Calculated properties

With DFT-r2SCAN, we obtain for an In atom (bonded to 5 O; 3.85 Å from the defect) at an O vacancy holding two H (charge +2; as one H on metal and a hydroxyl; the missing O was bonded to 2 In and 2 Zn; nearest metals Zn at 1.9 Å, Zn at 2.0 Å, In at 2.3 Å, In at 2.7 Å and Ga at 3.5 Å) in a-InGaZnO4 at a low density of 5.24 g/cm³ (remark: such values missed their lab check, which had only other elements; a learned potential made the glass; the sign means little, as η is near 1) a ¹¹⁵In quadrupolar coupling constant C_Q of 242 MHz and a η_Q of 0.91.
With r2SCAN with semicore states, we obtain for an In atom (bonded to 5 O at 2.12 to 2.24 Å) in amorphous In-Zn-O with In:Zn = 1:3 (sample 4, generated by quenching, no defect introduced) (remark: such values missed their lab check, which had only other elements; a learned potential made the glass; the sign means little, as η is near 1) a ¹¹⁵In quadrupolar coupling constant C_Q of 180 MHz.
Calculations on an In atom (bonded to 6 O at 2.13 to 2.29 Å) (the lower in coupling of 2 such) in amorphous form of In2O3 (sample 4, generated by quenching, no defect introduced) with r2SCAN with semicore states (remark: such values missed their lab check, which had only other elements; a learned potential made the glass) yield a ¹¹⁵In quadrupolar coupling constant C_Q of 141 MHz.
With HSE06 on r2SCAN geometries, we obtain for an In atom (bonded to 5 O and 1 H; to 6 O without the defect; 1.98 Å from the defect) at an O vacancy holding one H (charge +1; as H on metal; the missing O was bonded to 3 In; nearest metals In at 2.0 Å, In at 2.1 Å, In at 2.2 Å, In at 3.2 Å and Ga at 3.6 Å) in amorphous oxide with a metal composition of In:Ga:Zn = 3:1:1 (remark: such values missed their lab check, which had only other elements; a learned potential made the glass) a ¹¹⁵In quadrupolar coupling constant C_Q of 172 MHz.
With HSE06 on r2SCAN geometries, we obtain for an In atom (bonded to 6 O; 2.57 Å from the defect) at interstitial H (charge -1; as H on metal; nearest metals In at 1.8 Å, In at 2.2 Å, Ga at 2.3 Å, In at 2.6 Å and Ga at 3.5 Å) in amorphous In-Ga oxide (In:Ga = 2:1) (remark: such values missed their lab check, which had only other elements; a learned potential made the glass; usually not the lowest form at this charge) a ¹¹⁵In quadrupolar coupling constant C_Q of -337 MHz.
With DFT-r2SCAN, we obtain for an In atom (bonded to 5 O at 2.06 to 2.34 Å) in amorphous In-Ga-Zn oxide (In:Ga:Zn = 1:1:2) (defect-free, quenched sample 5) (remark: such values missed their lab check, which had only other elements; a learned potential made the glass) a ¹¹⁵In quadrupolar coupling constant C_Q of -174 MHz and a η_Q of 0.64.
With HSE06 on r2SCAN geometries, we obtain for an In atom (neighbours O at 2.00, 2.01, 2.13, 2.14 and 2.55 Å; nearest metal Ga at 3.24 Å; 3.0 Å from the defect) at an O vacancy (charge +2; the missing O was bonded to 4 In; nearest metals In at 2.3 Å, In at 2.3 Å, In at 2.5 Å, In at 3.0 Å and In at 3.2 Å) in amorphous In-Ga-O with In:Ga = 3:1 (remark: such values missed their lab check, which had only other elements; a learned potential made the glass; includes a lasting rearrangement of the glass) a ¹¹⁵In quadrupolar coupling constant C_Q of -436 MHz and a η_Q of 0.37.
With HSE06 on r2SCAN geometries, we obtain for an In atom (bonded to 5 O and 1 H; to 6 O without the defect; 1.92 Å from the defect) at an O vacancy holding one H (charge +1; as H on metal; the missing O was bonded to 1 In and 3 Ga; nearest metals Ga at 1.8 Å, In at 2.0 Å, Ga at 2.5 Å, Ga at 2.7 Å and Ga at 3.0 Å) in amorphous In-Ga-O with In:Ga = 1:1 (remark: such values missed their lab check, which had only other elements; a learned potential made the glass) a ¹¹⁵In quadrupolar coupling constant C_Q of -269 MHz.
Calculations on an In atom (bonded to 5 O; to 6 O without the defect; 3.13 Å from the defect) at an O vacancy (charge +2; the missing O was bonded to 2 Ga and 1 Zn; nearest metals Zn at 2.1 Å, Ga at 2.3 Å, Ga at 2.8 Å, Zn at 3.1 Å and In at 3.1 Å) in amorphous oxide with a metal composition of In:Ga:Zn = 2:1:2 with DFT-r2SCAN (remark: such values missed their lab check, which had only other elements; a learned potential made the glass) yield a ¹¹⁵In quadrupolar coupling constant C_Q of -263 MHz and a η_Q of 0.09.
Calculations on an In atom (bonded to 5 O; 3.54 Å from the defect) at interstitial H (charge -1; as a hydroxyl; nearest metals Zn at 2.4 Å, Zn at 2.4 Å, Zn at 2.5 Å, In at 2.8 Å and In at 2.9 Å) in amorphous oxide with a metal composition of In:Ga:Zn = 3:1:2 with HSE06 on r2SCAN geometries (remark: such values missed their lab check, which had only other elements; a learned potential made the glass; metals trap two of the electrons, and in HSE06 such forms are almost never as stable as charge +1) yield a ¹¹⁵In quadrupolar coupling constant C_Q of 420 MHz.
Calculations on an In atom (with a share of the trapped electrons; neighbours O at 2.09, 2.12 and 2.24 Å; nearest metal In at 2.98 Å; 1.62 Å from the defect) at an O vacancy (charge 0; the missing O was bonded to 2 In, 1 Ga and 1 Zn; nearest metals In at 1.6 Å, In at 2.0 Å, Zn at 2.5 Å, Ga at 2.8 Å and Zn at 3.6 Å) in amorphous oxide with a metal composition of In:Ga:Zn = 5:1:3 with HSE06 on r2SCAN geometries (remark: such values missed their lab check, which had only other elements; a learned potential made the glass) yield a ¹¹⁵In quadrupolar coupling constant C_Q of 248 MHz and a η_Q of 0.79.
Calculations on an In atom (bonded to 4 O; 2.72 Å from the defect) at interstitial H (charge +1; as a hydroxyl; nearest metals In at 2.6 Å, In at 2.6 Å, In at 2.7 Å, In at 3.2 Å and In at 3.5 Å) in amorphous oxide with a metal composition of In:Ga:Zn = 4:1:1 with DFT-r2SCAN (remark: such values missed their lab check, which had only other elements; a learned potential made the glass; the structure isn't a minimum in HSE06) yield a ¹¹⁵In quadrupolar coupling constant C_Q of 220 MHz and a η_Q of 0.70.
With HSE06 on r2SCAN geometries, we obtain for an In atom (neighbours O at 2.02, 2.08, 2.13, 2.14 and 2.28 Å; nearest metal Zn at 3.03 Å; 2.6 Å from the defect) at an O vacancy (charge +2; the missing O was bonded to 4 In; nearest metals In at 2.3 Å, In at 2.5 Å, In at 2.6 Å, In at 2.7 Å and Zn at 3.2 Å) in amorphous In-Zn-O with In:Zn = 5:1 (remark: such values missed their lab check, which had only other elements; a learned potential made the glass) a ¹¹⁵In quadrupolar coupling constant C_Q of -219 MHz and a η_Q of 0.64.
With LAK on r2SCAN geometries, we obtain for an In atom (bonded to 5 O at 2.06 to 2.38 Å) in amorphous In-Ga-Zn oxide (In:Ga:Zn = 5:1:6) (defect-free, quenched sample 2) (remark: such values missed their lab check, which had only other elements; a learned potential made the glass) a ¹¹⁵In quadrupolar coupling constant C_Q of -307 MHz.